DFT results

Formula	Space group	Case	Theory	Result
Mn3Nb3Si2Zn	P-6	-	r2SCAN	lead of parallel spins over the best other order 47 meV per magnetic atom
GdO4V	I41/amd	U: 5, valence: 3	r²SCAN+U, with Gd³⁺ and U = 5 eV	position of the highest filled 4f level by r2SCAN+U -4.6 eV; position of the lowest empty 4f level by r2SCAN+U 7.5 eV
(211)-oriented Cs2Te surface	I-42d	-	r²SCAN+rVV10	surface energy 0.2 J/m2
Se5Sr3Zr	C2/m	-	r²SCAN+rVV10	volume 31 Å³/atom
CoO4Ta	P21/c	-	r²SCAN+U+rVV10	magnetic moment 0.0 μB/atom
FeRuSc2Te6	R-3	-	r²SCAN+rVV10	magnetic moment 0.0 μB/atom
AgF6Ti	C2	-	r²SCAN+U	shear modulus 6 GPa; Young's modulus 16 GPa
(001)-oriented MnN3Th2 surface	Immm	-	r2SCAN	work function 2.4 eV